Computed values

formula; theory; shortest ruthenium-ruthenium bond from adsorbate to surface [Å]; nearest-neighbour P_ads–Ru_surf distance [Å]; nearest-neighbour H_ads–Ru_surf distance [Å]; d_Ru–P of the adsorbed species [Å]; maximum F-P bond length within the adsorbate [Å]; d_Ru–H of the adsorbed species [Å]
RuH(PF2) adsorbed on Ru(0001); rev-vdW-DF2; 2.42; 2.27; 1.78; 2.30; 1.62; 1.83